DFT results

compound  space group  system  theory  DOS near E_F (about ±0.2 eV) [states/eV per atom]
ordered Hf1.5Ti0.5Pd  P4mm, no. 99  (110) slab, 4.6 Å thin film  DFT (r2SCAN)  1.028